formula & symmetry & method & result \\
\hline
Cs4LaAc3Te8 & R-3m & r²SCAN+rVV10 & average Bader volume per Cs atom 41.7 Å3; average Bader volume per La atom 24.4 Å3; average Bader volume per Ac atom 27.9 Å3; average Bader volume per Te atom 55.0 Å3 \\
Y₂AlS & Cmcm & r2SCAN & average Bader volume per Y atom 17.2 Å3; average Bader volume per Al atom 29.4 Å3; average Bader volume per S atom 28.7 Å3 \\